Relaxed structures from a DFT study of Si on Hf's site next to Ti on Hf's site in HfO2 (P21/c)

They can include metastable forms and reference structures, such as a clean host or a free molecule. Learned potentials proposed many of the starting structures, and made any amorphous part.

A periodic cell (Hf46O96SiTi), relaxed in HSE06:
144
Lattice="-4.2463 10.3485 -5.2284 4.2463 10.3485 5.2284 11.134 -5.1742 -5.2284" pbc="T T T"
Hf 7.726 7.546 -8.965
O 6.038 6.713 -8.179
O 6.702 9.144 -7.729
O 6.784 4.459 -7.297
O 8.553 1.716 -7.14
O 8.448 6.691 -7.086
O 3.381 6.9 -7.053
Hf -0.014 7.97 -6.767
Hf 5.193 2.902 -6.673
Hf 5.136 7.952 -6.746
Hf 7.343 0.245 -6.344
Si 7.845 5.336 -6.341
Hf 2.22 5.411 -6.315
Hf 2.23 10.549 -6.307
Hf 7.334 10.574 -6.313
O 9.107 4.311 -6.084
O 9.043 -0.876 -6.027
O 3.89 4.296 -5.989
O -1.201 9.445 -6.008
O 9.045 9.448 -6.011
O 3.93 9.466 -5.988
O 10.929 -3.871 -5.404
O 5.773 1.276 -5.383
O 10.915 1.331 -5.36
O 0.617 6.501 -5.35
O 10.865 6.491 -5.351
O 10.92 11.63 -5.364
O 0.645 11.661 -5.335
O 5.796 11.699 -5.329
O 5.59 6.612 -5.246
O 1.12 9.013 -5.109
O 6.284 9.064 -5.114
O 6.112 3.728 -4.96
O 11.383 14.097 -4.906
O 7.963 5.92 -4.733
O 8.127 0.963 -4.503
O 2.91 6.043 -4.416
O -2.16 11.238 -4.447
O 2.978 11.246 -4.426
O 8.13 11.271 -4.422
Hf -0.473 10.124 -4.15
Hf 9.781 -0.204 -4.134
Hf 9.817 4.944 -4.116
Hf 4.687 4.985 -4.139
Hf 4.691 10.14 -4.142
Hf 9.819 10.169 -4.147
Hf 9.846 15.393 -4.066
Hf 6.854 7.516 -3.772
Hf 6.892 2.359 -3.676
Hf 12.046 2.375 -3.682
Hf 1.791 7.551 -3.706
Hf 12.025 7.552 -3.714
Ti 12.188 12.614 -3.735
Hf 1.776 12.709 -3.697
Hf 6.977 12.757 -3.656
O 8.622 8.596 -3.475
O 8.528 -1.585 -3.381
O 3.461 3.492 -3.361
O 8.602 3.508 -3.391
O -1.688 8.586 -3.444
O 3.478 8.664 -3.381
O 3.468 13.848 -3.379
O -1.68 13.798 -3.347
O 8.728 13.885 -3.317
O 10.457 6.432 -2.765
O 10.579 11.765 -2.788
O 5.332 1.249 -2.733
O 10.46 1.288 -2.733
O 0.202 6.433 -2.738
O 5.328 6.433 -2.681
O 0.194 11.597 -2.725
O 5.385 11.626 -2.732
O 5.323 16.793 -2.745
O 5.787 -1.252 -2.502
O 0.671 3.922 -2.505
O 10.937 3.929 -2.482
O 0.643 9.087 -2.499
O 5.814 9.078 -2.509
O 10.894 9.145 -2.517
O 0.644 14.24 -2.474
O 5.811 14.277 -2.49
O 5.796 3.913 -2.427
O 7.707 6.763 -1.963
O 2.529 1.669 -1.837
O 7.672 1.685 -1.81
O 12.785 1.718 -1.8
O 2.516 6.878 -1.808
O 12.765 6.893 -1.834
O 2.525 12.041 -1.819
O 7.717 12.079 -1.797
O 2.526 17.201 -1.834
Hf -0.864 7.924 -1.561
Hf 9.339 7.963 -1.571
Hf -0.9 2.809 -1.541
Hf 4.233 2.8 -1.518
Hf 9.369 2.802 -1.507
Hf 4.237 7.977 -1.516
Hf -0.918 13.139 -1.517
Hf 4.235 13.159 -1.525
Hf 1.355 0.209 -1.088
Hf 1.343 5.383 -1.081
Hf 6.461 5.386 -1.08
Hf 11.613 5.392 -1.065
Hf 1.327 10.564 -1.09
Hf 6.483 10.587 -1.104
Hf 1.315 15.727 -1.116
O 8.171 4.264 -0.758
O 8.141 9.413 -0.806
O 3.017 9.45 -0.772
O 3.028 14.634 -0.763
O 3.018 4.254 -0.747
O 13.346 4.317 -0.74
O 4.883 6.495 -0.098
O 10.017 6.501 -0.146
O 4.896 11.673 -0.135
O 0.21 3.837 0.102
O 10.527 3.857 0.141
O 0.203 9.019 0.14
O 5.349 9.022 0.13
O 10.486 9.017 0.093
O 0.235 14.176 0.106
O 5.349 14.186 0.119
O 5.349 3.839 0.154
O 2.074 6.047 0.81
O 7.234 6.1 0.761
O 12.334 6.075 0.789
O 2.069 11.244 0.784
O 7.225 11.237 0.77
O 2.068 16.456 0.795
Hf 3.774 4.937 1.113
Hf 8.932 4.965 1.088
Hf 3.785 10.131 1.097
Hf 8.928 10.12 1.071
Hf 3.825 15.294 1.083
Hf 6.012 7.541 1.532
Hf 11.154 7.571 1.52
Hf 6.041 12.714 1.52
O 7.708 8.662 1.83
O 2.584 13.851 1.825
O 2.605 8.659 1.861
O 4.45 6.414 2.5
O 4.452 11.609 2.47
O 4.912 9.075 2.792
Hf 3.357 7.979 3.781

A periodic cell (Hf46O96SiTi), relaxed in HSE06:
144
Lattice="-4.2463 10.3485 -5.2284 4.2463 10.3485 5.2284 11.134 -5.1742 -5.2284" pbc="T T T"
Hf 7.734 7.525 -8.963
O 6.014 6.735 -8.255
O 6.692 9.149 -7.732
O 6.679 4.443 -7.364
O 8.531 1.709 -7.148
O 3.421 6.868 -7.07
O 8.353 6.716 -7.021
Hf 5.161 7.943 -6.798
Hf -0.017 7.963 -6.766
Hf 5.218 2.909 -6.711
Hf 7.344 0.241 -6.344
Hf 2.233 5.406 -6.318
Hf 2.233 10.538 -6.306
Hf 7.337 10.573 -6.319
Si 7.544 5.447 -6.185
O 9.04 -0.884 -6.027
O 3.896 4.263 -5.978
O 8.916 4.341 -6.032
O -1.205 9.434 -6.006
O 3.922 9.437 -5.991
O 9.022 9.427 -5.991
O 6.014 6.37 -5.566
O 10.938 -3.889 -5.428
O 5.78 1.296 -5.383
O 10.892 1.348 -5.367
O 10.875 6.485 -5.353
O 10.907 11.616 -5.39
O 0.643 6.491 -5.343
O 0.639 11.656 -5.335
O 5.792 11.666 -5.338
O 1.112 9.006 -5.104
O 6.229 8.976 -5.116
O 6.195 3.761 -4.988
O 8.083 5.997 -4.563
O 8.129 0.955 -4.504
O 3.007 6.109 -4.471
O -2.158 11.233 -4.449
O 2.972 11.244 -4.431
O 8.119 11.256 -4.435
Hf 9.789 -0.204 -4.144
Hf 4.696 4.928 -4.147
Hf 9.801 4.947 -4.122
Hf -0.475 10.121 -4.148
Hf 4.681 10.129 -4.145
Hf 9.829 10.176 -4.148
Hf 9.85 15.371 -4.066
Hf 6.938 7.527 -3.768
Hf 6.908 2.351 -3.681
Hf 12.027 2.378 -3.697
Hf 1.78 7.54 -3.703
Hf 12.023 7.544 -3.715
Ti 12.176 12.621 -3.746
Hf 1.765 12.708 -3.694
Hf 6.967 12.742 -3.66
O 8.53 -1.584 -3.374
O 3.47 3.501 -3.369
O 8.607 3.49 -3.369
O -1.715 8.601 -3.433
O 8.625 8.633 -3.431
O 3.456 8.681 -3.375
O 3.461 13.846 -3.38
O -1.691 13.795 -3.341
O 8.695 13.871 -3.34
O 5.354 6.457 -2.821
O 10.566 11.762 -2.809
O 5.335 1.252 -2.734
O 10.457 1.286 -2.738
O 0.187 6.443 -2.736
O 10.457 6.438 -2.75
O 0.181 11.595 -2.725
O 5.369 11.629 -2.736
O 5.335 16.787 -2.736
O 5.785 -1.261 -2.498
O 0.669 3.923 -2.508
O 10.944 3.919 -2.482
O 0.615 9.087 -2.496
O 5.811 9.097 -2.505
O 10.906 9.147 -2.512
O 0.625 14.229 -2.475
O 5.808 14.274 -2.489
O 5.788 3.919 -2.44
O 7.684 6.822 -1.895
O 2.531 1.669 -1.845
O 7.672 1.674 -1.811
O 12.784 1.692 -1.822
O 2.538 6.848 -1.84
O 12.773 6.881 -1.837
O 2.523 12.036 -1.824
O 7.719 12.065 -1.815
O 2.525 17.193 -1.84
Hf -0.898 2.801 -1.54
Hf 4.231 2.797 -1.51
Hf 9.37 2.796 -1.508
Hf -0.96 8.006 -1.534
Hf 4.242 7.985 -1.539
Hf 9.358 7.974 -1.542
Hf -0.963 13.109 -1.506
Hf 4.232 13.158 -1.527
Hf 1.356 0.202 -1.1
Hf 1.32 5.4 -1.09
Hf 6.474 5.389 -1.095
Hf 11.614 5.384 -1.069
Hf 1.323 10.562 -1.096
Hf 6.489 10.592 -1.109
Hf 1.308 15.714 -1.131
O 3.002 4.244 -0.751
O 8.165 4.265 -0.762
O 3.009 9.431 -0.774
O 8.153 9.429 -0.792
O 3.025 14.634 -0.762
O 13.337 4.295 -0.749
O 4.894 6.488 -0.154
O 10.014 6.498 -0.134
O 4.898 11.677 -0.138
O 0.208 3.832 0.103
O 5.342 3.835 0.147
O 10.51 3.841 0.136
O 0.163 9.024 0.11
O 5.346 9.018 0.125
O 10.491 9.017 0.1
O 0.223 14.17 0.107
O 5.356 14.197 0.124
O 0.25 19.255 0.297
O 2.068 6.055 0.791
O 7.225 6.08 0.767
O 12.327 6.062 0.781
O 2.071 11.237 0.778
O 7.225 11.244 0.773
O 2.059 16.465 0.785
Hf 3.76 4.925 1.101
Hf 8.93 4.958 1.09
Hf 3.783 10.122 1.09
Hf 8.926 10.126 1.076
Hf 3.813 15.3 1.092
Hf 6.016 7.535 1.516
Hf 11.159 7.558 1.521
Hf 6.031 12.712 1.513
O 7.709 8.659 1.831
O 2.582 13.848 1.824
O 2.592 8.656 1.852
O 4.454 6.409 2.468
O 4.457 11.607 2.457
O 4.906 9.071 2.779
Hf 3.351 7.973 3.762

A periodic cell (Hf46O96SiTi, charge -1, net moment 1 μB), relaxed in HSE06:
144
Lattice="-4.2463 10.3485 -5.2284 4.2463 10.3485 5.2284 11.134 -5.1742 -5.2284" pbc="T T T"
Hf 7.778 7.531 -8.918
O 6.167 6.463 -7.98
O 6.679 3.922 -7.766
O 6.685 9.09 -7.719
O 8.554 1.619 -7.128
O 8.497 6.866 -7.057
O 3.415 6.876 -7.038
Hf 5.135 2.838 -6.757
Hf -0.017 7.977 -6.745
Hf 5.148 7.95 -6.745
Ti 7.294 5.414 -6.396
Hf 7.334 0.202 -6.327
Hf 2.21 5.397 -6.299
Hf 2.247 10.578 -6.324
Hf 7.341 10.562 -6.315
O 8.786 4.095 -6.07
O 9.044 -0.899 -6.001
O 3.913 4.302 -6.016
O -1.196 9.471 -6.03
O 3.939 9.454 -6.011
O 9.041 9.469 -6.012
O 5.776 1.312 -5.352
O 0.663 11.681 -5.368
O 10.919 -3.835 -5.347
O 10.927 1.414 -5.34
O 0.646 6.513 -5.327
O 5.886 6.483 -5.333
O 5.777 11.685 -5.344
O 10.883 11.705 -5.345
O 6.209 3.81 -5.107
O 1.118 9.028 -5.075
O 6.26 8.996 -5.104
O 10.882 4.03 -4.911
Si 9.283 4.565 -4.57
O 8.112 0.92 -4.472
O 8.315 5.895 -4.473
O -2.148 11.241 -4.456
O 2.991 11.256 -4.463
O 2.985 6.088 -4.44
O 8.082 11.236 -4.43
Hf 4.698 4.955 -4.158
Hf 9.792 -0.227 -4.13
Hf -0.46 10.137 -4.142
Hf 4.694 10.118 -4.143
Hf 9.804 10.14 -4.132
Hf 9.804 15.317 -4.138
Hf 6.872 2.351 -3.729
Hf 1.777 7.541 -3.686
Hf 6.985 7.477 -3.728
Hf 11.975 7.502 -3.697
Hf 1.77 12.723 -3.717
Hf 6.905 12.725 -3.681
Hf 12.004 12.733 -3.724
Hf 11.953 2.439 -3.635
O 8.676 3.508 -3.474
O 8.601 -1.676 -3.379
O 3.494 3.481 -3.408
O -1.644 8.648 -3.419
O 8.645 8.6 -3.439
O 3.468 8.678 -3.383
O -1.656 13.827 -3.421
O 3.471 13.825 -3.389
O 8.59 13.846 -3.391
O 5.337 1.257 -2.752
O 0.207 11.6 -2.771
O 10.438 1.239 -2.726
O 0.193 6.432 -2.721
O 5.356 6.424 -2.748
O 5.337 11.589 -2.727
O 10.446 11.625 -2.733
O 5.333 16.779 -2.702
O 10.532 6.487 -2.612
O 5.798 -1.255 -2.482
O 0.682 3.923 -2.493
O 5.821 3.91 -2.501
O 5.836 9.058 -2.519
O 10.925 9.116 -2.495
O 0.667 14.26 -2.498
O 5.787 14.263 -2.461
O 0.644 9.078 -2.39
O 11.037 3.772 -2.281
O 7.671 1.711 -1.874
O 7.671 6.843 -1.854
O 2.533 12.021 -1.851
O 2.536 1.708 -1.829
O 12.794 1.665 -1.844
O 12.858 6.817 -1.843
O 2.54 6.858 -1.838
O 7.658 12.061 -1.809
O 2.527 17.221 -1.834
Hf -0.934 7.928 -1.563
Hf -0.898 2.802 -1.538
Hf 4.234 2.812 -1.53
Hf 9.395 2.828 -1.492
Hf 9.406 7.915 -1.539
Hf 4.236 7.985 -1.531
Hf 4.231 13.147 -1.518
Hf -0.924 13.157 -1.523
Hf 1.333 0.221 -1.097
Hf 1.337 5.403 -1.062
Hf 6.461 5.384 -1.089
Hf 11.575 5.391 -1.101
Hf 1.308 10.636 -1.07
Hf 6.486 10.551 -1.097
Hf 1.318 15.733 -1.084
O 3.042 4.298 -0.792
O 8.161 4.278 -0.782
O 13.312 4.282 -0.766
O 2.983 9.414 -0.753
O 8.185 9.452 -0.805
O 3.033 14.624 -0.786
O -0.129 11.819 -0.194
O 4.888 6.509 -0.126
O 9.995 6.493 -0.064
O 4.895 11.673 -0.123
O 0.23 3.871 0.129
O 5.354 3.851 0.113
O 5.357 9.021 0.099
O 10.507 9.002 0.123
O 5.353 14.196 0.131
O 0.232 14.264 0.14
O 0.258 19.383 0.095
O 10.453 3.853 0.193
O 2.069 6.091 0.801
O 7.202 6.065 0.781
O 12.341 6.08 0.787
O 2.102 11.243 0.78
O 7.212 11.223 0.79
O 2.091 16.436 0.758
Hf 3.764 4.974 1.092
Hf 8.912 4.964 1.113
Hf 3.784 10.133 1.08
Hf 8.918 10.113 1.072
Hf 3.765 15.296 1.095
Hf 6.017 7.543 1.524
Hf 11.154 7.538 1.543
Hf 6.028 12.723 1.524
O 7.731 8.638 1.821
O 2.555 8.678 1.832
O 2.581 13.832 1.834
O 4.451 6.434 2.494
O 4.473 11.606 2.488
O 4.91 9.09 2.712
Hf 3.337 7.991 3.696

A periodic cell (Hf46O96SiTi, charge -2), relaxed in HSE06:
144
Lattice="-4.2463 10.3485 -5.2284 4.2463 10.3485 5.2284 11.134 -5.1742 -5.2284" pbc="T T T"
Hf 7.736 7.519 -8.934
O 6.104 6.56 -8.106
O 6.612 3.823 -7.866
O 6.701 9.096 -7.72
O 8.514 1.753 -7.014
O 8.547 6.823 -7.017
O 3.387 6.884 -7.043
Hf 5.157 2.861 -6.751
Hf -0.007 7.983 -6.76
Hf 5.159 7.907 -6.745
Hf 7.336 0.214 -6.325
Hf 2.208 5.392 -6.307
Hf 2.239 10.56 -6.325
Hf 7.338 10.57 -6.319
Si 7.959 5.567 -6.09
O 9.061 -0.882 -6.032
O 3.895 4.3 -6.02
O 9.161 4.426 -6.021
O -1.19 9.471 -6.022
O 3.942 9.455 -6.022
O 9.058 9.462 -6.02
O 10.921 -3.851 -5.393
O 5.773 1.281 -5.368
O 5.773 11.688 -5.351
O 10.894 1.329 -5.345
O 0.619 6.509 -5.341
O 10.929 6.531 -5.342
O 0.656 11.675 -5.35
O 10.889 11.698 -5.337
O 5.633 6.619 -5.199
O 6.137 3.743 -5.051
O 1.125 9.015 -5.114
O 6.288 9.06 -5.113
O 8.16 6.122 -4.527
O 8.094 0.886 -4.444
O 2.919 6.035 -4.419
O -2.162 11.234 -4.439
O 2.967 11.226 -4.434
O 8.104 11.254 -4.442
Hf 4.714 4.975 -4.177
Hf 4.682 10.125 -4.159
Hf 9.788 -0.226 -4.129
Ti 9.869 4.926 -4.102
Hf -0.455 10.135 -4.144
Hf 9.794 10.129 -4.13
Hf 9.817 15.314 -4.113
Hf 6.921 2.393 -3.714
Hf 12.011 2.391 -3.7
Hf 1.776 7.541 -3.701
Hf 6.861 7.545 -3.711
Hf 12.003 7.511 -3.699
Hf 1.775 12.709 -3.702
Hf 6.907 12.728 -3.693
Hf 11.994 12.768 -3.686
O 8.577 -1.666 -3.399
O 3.476 3.49 -3.387
O 8.645 3.49 -3.417
O -1.632 8.645 -3.401
O 3.486 8.638 -3.404
O 8.599 8.654 -3.406
O -1.655 13.804 -3.369
O 3.473 13.817 -3.405
O 8.526 13.89 -3.383
O 5.338 1.265 -2.74
O 10.457 1.251 -2.733
O 0.189 6.442 -2.717
O 5.32 6.421 -2.669
O 10.452 6.408 -2.716
O 0.2 11.607 -2.731
O 5.327 11.602 -2.734
O 10.467 11.561 -2.725
O 5.32 16.785 -2.728
O 5.799 -1.247 -2.502
O 0.672 3.925 -2.494
O 5.813 3.922 -2.47
O 10.962 3.894 -2.485
O 0.681 9.096 -2.501
O 5.805 9.085 -2.51
O 10.934 9.062 -2.499
O 0.681 14.268 -2.482
O 5.776 14.269 -2.492
O 7.656 6.84 -1.861
O 2.535 1.703 -1.83
O 7.657 1.708 -1.814
O 12.783 1.706 -1.825
O 2.51 6.882 -1.806
O 12.786 6.859 -1.831
O 2.514 12.05 -1.819
O 7.665 12.05 -1.827
O 2.518 17.239 -1.813
Hf -0.898 2.798 -1.54
Hf 4.241 2.809 -1.537
Hf 9.359 2.824 -1.547
Hf 9.359 7.949 -1.545
Hf -0.886 7.981 -1.521
Hf 4.233 7.971 -1.523
Hf 4.225 13.146 -1.526
Hf -0.856 13.173 -1.507
Hf 1.338 0.214 -1.103
Hf 1.329 5.388 -1.076
Hf 6.449 5.389 -1.076
Hf 11.581 5.381 -1.089
Hf 1.314 10.556 -1.066
Hf 6.482 10.573 -1.101
Hf 1.333 15.757 -1.064
O 3.034 4.281 -0.771
O 8.157 4.284 -0.777
O 13.3 4.285 -0.784
O 8.163 9.438 -0.792
O 3.05 9.47 -0.799
O 3.04 14.646 -0.796
O 4.875 6.504 -0.089
O 9.996 6.495 -0.115
O 4.902 11.674 -0.13
O 0.229 3.83 0.123
O 5.35 3.842 0.136
O 10.477 3.851 0.116
O 0.254 9.011 0.108
O 5.371 9.01 0.103
O 10.495 9.002 0.106
O 0.24 14.206 0.124
O 5.346 14.187 0.119
O 0.265 19.382 0.067
O 2.069 6.05 0.805
O 7.208 6.067 0.796
O 12.318 6.066 0.778
O 2.1 11.227 0.794
O 7.218 11.235 0.783
O 2.071 16.396 0.811
Hf 3.771 4.946 1.107
Hf 8.919 4.959 1.089
Hf 3.804 10.134 1.073
Hf 8.938 10.138 1.072
Hf 3.775 15.308 1.092
Hf 6.017 7.549 1.53
Hf 11.16 7.543 1.528
Hf 6.041 12.731 1.522
O 2.616 8.641 1.811
O 7.729 8.65 1.821
O 2.6 13.804 1.811
O 4.45 6.426 2.51
O 4.466 11.609 2.476
O 4.93 9.096 2.708
Hf 3.349 7.988 3.699

A periodic cell (Hf46O96SiTi), relaxed in DD-r2SCAN (22% exact exchange):
144
Lattice="-4.2408 10.328 -5.2028 4.2408 10.328 5.2028 11.0645 -5.164 -5.2028" pbc="T T T"
Hf 7.662 7.531 -8.925
O 5.98 6.694 -8.135
O 6.653 9.124 -7.701
O 6.739 4.447 -7.281
O 8.474 1.731 -7.093
O 8.376 6.686 -7.043
O 3.331 6.901 -7.007
Hf 5.152 2.886 -6.65
Hf -0.031 7.948 -6.736
Hf 5.09 7.935 -6.716
Hf 7.288 0.237 -6.316
Si 7.786 5.322 -6.316
Hf 2.191 5.394 -6.288
Hf 2.198 10.523 -6.28
Hf 7.279 10.548 -6.288
O 9.055 4.315 -6.073
O 8.996 -0.858 -6.019
O 3.867 4.299 -5.981
O -1.201 9.44 -5.997
O 8.993 9.441 -6
O 3.905 9.463 -5.976
O 10.855 -3.864 -5.376
O 5.722 1.272 -5.356
O 10.84 1.329 -5.332
O 0.594 6.488 -5.323
O 10.79 6.478 -5.325
O 0.62 11.638 -5.309
O 10.847 11.608 -5.335
O 5.746 11.674 -5.302
O 5.548 6.594 -5.229
O 1.106 8.991 -5.092
O 6.242 9.04 -5.097
O 6.082 3.719 -4.953
O 7.904 5.894 -4.707
O 8.064 0.945 -4.473
O 2.875 6.01 -4.384
O -2.173 11.198 -4.415
O 2.938 11.205 -4.392
O 8.065 11.228 -4.39
Hf 9.725 -0.202 -4.119
Hf 9.757 4.936 -4.101
Hf 4.657 4.972 -4.127
Hf -0.48 10.104 -4.133
Hf 4.658 10.121 -4.124
Hf 9.759 10.147 -4.129
Hf 9.79 15.362 -4.047
Hf 6.812 7.499 -3.76
Hf 6.845 2.355 -3.664
Hf 11.975 2.372 -3.669
Hf 1.771 7.534 -3.693
Hf 11.953 7.537 -3.701
Ti 12.114 12.592 -3.72
Hf 1.754 12.685 -3.682
Hf 6.93 12.731 -3.643
O 8.583 8.558 -3.478
O 8.486 -1.596 -3.383
O 3.447 3.465 -3.365
O 8.559 3.486 -3.391
O -1.679 8.554 -3.444
O 3.464 8.627 -3.385
O 3.452 13.803 -3.38
O -1.671 13.754 -3.349
O 8.685 13.838 -3.322
O 10.509 11.733 -2.774
O 5.292 1.243 -2.72
O 10.394 1.28 -2.719
O 0.187 6.415 -2.724
O 5.29 6.415 -2.673
O 10.394 6.412 -2.749
O 0.179 11.57 -2.712
O 5.343 11.598 -2.717
O 5.283 16.754 -2.731
O 5.757 -1.251 -2.498
O 0.668 3.912 -2.502
O 10.882 3.919 -2.479
O 0.639 9.066 -2.495
O 5.787 9.058 -2.505
O 10.841 9.122 -2.513
O 0.639 14.211 -2.471
O 5.782 14.246 -2.486
O 5.767 3.904 -2.428
O 7.657 6.757 -1.947
O 2.498 1.679 -1.816
O 7.617 1.695 -1.791
O 12.705 1.729 -1.781
O 2.487 6.878 -1.789
O 12.686 6.894 -1.813
O 2.495 12.032 -1.798
O 7.664 12.065 -1.779
O 2.497 17.181 -1.814
Hf -0.864 7.905 -1.555
Hf 9.293 7.939 -1.566
Hf -0.897 2.797 -1.537
Hf 4.209 2.788 -1.515
Hf 9.32 2.791 -1.502
Hf 4.214 7.955 -1.514
Hf -0.918 13.107 -1.514
Hf 4.211 13.126 -1.521
Hf 1.341 0.201 -1.084
Hf 1.331 5.366 -1.081
Hf 6.424 5.368 -1.079
Hf 11.555 5.374 -1.065
Hf 1.315 10.537 -1.089
Hf 6.447 10.558 -1.102
Hf 1.304 15.691 -1.113
O 3.013 4.259 -0.762
O 8.139 4.266 -0.771
O 13.292 4.321 -0.756
O 3.013 9.446 -0.789
O 8.111 9.404 -0.821
O 3.022 14.619 -0.777
O 4.852 6.481 -0.098
O 9.963 6.486 -0.144
O 4.865 11.648 -0.132
O 0.215 3.825 0.093
O 5.329 3.828 0.143
O 10.482 3.844 0.131
O 0.208 8.999 0.13
O 5.331 9 0.119
O 10.443 8.995 0.083
O 0.24 14.145 0.097
O 5.33 14.154 0.109
O 0.258 19.233 0.307
O 2.054 6.016 0.816
O 12.266 6.044 0.797
O 7.19 6.07 0.767
O 2.049 11.201 0.791
O 7.18 11.194 0.777
O 2.049 16.405 0.803
Hf 3.76 4.928 1.103
Hf 8.893 4.955 1.079
Hf 3.772 10.112 1.087
Hf 8.889 10.1 1.062
Hf 3.81 15.264 1.075
Hf 5.985 7.527 1.52
Hf 11.102 7.555 1.508
Hf 6.014 12.689 1.508
O 2.611 8.622 1.832
O 7.687 8.626 1.803
O 2.589 13.804 1.796
O 4.428 6.398 2.489
O 4.431 11.582 2.46
O 4.902 9.056 2.767
Hf 3.354 7.957 3.757

A periodic cell (Hf46O96SiTi, charge -1, net moment 1 μB), relaxed in DD-r2SCAN (22% exact exchange):
144
Lattice="-4.2408 10.328 -5.2028 4.2408 10.328 5.2028 11.0645 -5.164 -5.2028" pbc="T T T"
Hf 7.71 7.518 -8.874
O 6.105 6.446 -7.936
O 6.628 3.912 -7.732
O 6.634 9.074 -7.687
O 8.475 1.636 -7.076
O 3.362 6.881 -6.986
O 8.421 6.869 -7.008
Hf 5.091 2.827 -6.725
Hf 5.102 7.932 -6.712
Hf -0.036 7.957 -6.711
Ti 7.234 5.398 -6.359
Hf 7.276 0.198 -6.296
Hf 2.178 5.382 -6.269
Hf 7.284 10.537 -6.286
Hf 2.215 10.553 -6.293
O 8.996 -0.877 -5.989
O 8.748 4.112 -6.049
O 3.89 4.311 -6.004
O -1.196 9.47 -6.018
O 3.914 9.454 -5.998
O 8.99 9.468 -5.999
O 10.841 -3.828 -5.317
O 5.725 1.313 -5.32
O 10.849 1.411 -5.31
O 0.619 6.501 -5.296
O 5.83 6.472 -5.302
O 0.635 11.658 -5.335
O 5.727 11.665 -5.314
O 10.806 11.681 -5.315
O 6.175 3.805 -5.09
O 1.104 9.008 -5.057
O 6.219 8.976 -5.084
O 10.832 4.026 -4.893
Si 9.238 4.568 -4.548
O 8.049 0.905 -4.436
O 8.254 5.878 -4.435
O 2.943 6.056 -4.403
O -2.165 11.199 -4.419
O 2.95 11.217 -4.427
O 8.015 11.194 -4.392
Hf 9.735 -0.222 -4.111
Hf 4.664 4.949 -4.138
Hf -0.469 10.119 -4.122
Hf 4.659 10.101 -4.124
Hf 9.744 10.122 -4.112
Hf 9.744 15.289 -4.118
Hf 6.829 2.353 -3.71
Hf 1.754 7.529 -3.669
Hf 6.939 7.465 -3.711
Hf 11.899 7.488 -3.679
Hf 1.746 12.698 -3.695
Hf 6.857 12.702 -3.664
Hf 11.931 12.71 -3.706
Hf 11.884 2.436 -3.622
O 8.636 3.494 -3.473
O 8.559 -1.689 -3.379
O 3.479 3.454 -3.409
O -1.634 8.612 -3.419
O 3.452 8.642 -3.383
O 8.603 8.568 -3.436
O -1.647 13.78 -3.421
O 3.454 13.777 -3.387
O 8.551 13.797 -3.392
O 10.373 1.236 -2.71
O 5.298 1.254 -2.733
O 0.177 6.414 -2.704
O 5.314 6.409 -2.73
O 0.187 11.573 -2.748
O 5.295 11.563 -2.709
O 10.38 11.596 -2.715
O 5.291 16.743 -2.684
O 10.462 6.463 -2.603
O 5.767 -1.25 -2.474
O 0.677 3.915 -2.487
O 5.79 3.904 -2.494
O 5.806 9.041 -2.512
O 10.87 9.095 -2.487
O 0.661 14.231 -2.49
O 5.755 14.234 -2.454
O 0.639 9.058 -2.385
O 10.979 3.767 -2.279
O 7.618 1.724 -1.853
O 2.504 1.722 -1.804
O 12.714 1.677 -1.821
O 7.613 6.847 -1.828
O 12.769 6.826 -1.813
O 2.509 6.86 -1.815
O 2.499 12.01 -1.823
O 7.6 12.054 -1.783
O 2.494 17.205 -1.808
Hf -0.933 7.908 -1.556
Hf -0.898 2.793 -1.53
Hf 4.21 2.801 -1.523
Hf 9.345 2.821 -1.486
Hf 9.354 7.896 -1.53
Hf 4.213 7.965 -1.525
Hf -0.926 13.125 -1.515
Hf 4.204 13.114 -1.51
Hf 1.32 0.216 -1.093
Hf 1.325 5.386 -1.06
Hf 6.423 5.369 -1.082
Hf 11.51 5.375 -1.096
Hf 6.448 10.525 -1.093
Hf 1.286 10.605 -1.056
Hf 1.306 15.697 -1.079
O 3.037 4.306 -0.805
O 8.128 4.284 -0.791
O 13.255 4.291 -0.779
O 2.974 9.408 -0.763
O 8.156 9.451 -0.817
O 3.027 14.612 -0.8
O -0.149 11.789 -0.182
O 4.856 6.497 -0.121
O 9.938 6.483 -0.06
O 4.863 11.649 -0.118
O 5.333 3.839 0.109
O 0.234 3.859 0.123
O 5.337 9 0.093
O 10.461 8.984 0.118
O 0.235 14.229 0.133
O 5.332 14.164 0.124
O 0.261 19.34 0.089
O 10.408 3.845 0.186
O 7.154 6.033 0.795
O 12.268 6.048 0.802
O 2.048 6.06 0.811
O 2.078 11.203 0.794
O 7.165 11.181 0.803
O 2.068 16.383 0.771
Hf 3.75 4.965 1.087
Hf 8.871 4.955 1.11
Hf 3.77 10.115 1.074
Hf 8.879 10.097 1.069
Hf 3.75 15.266 1.089
Hf 5.989 7.531 1.516
Hf 11.101 7.526 1.535
Hf 6 12.7 1.516
O 2.561 8.641 1.808
O 7.711 8.601 1.795
O 2.585 13.785 1.808
O 4.429 6.418 2.486
O 4.449 11.58 2.481
O 4.9 9.073 2.694
Hf 3.332 7.97 3.678
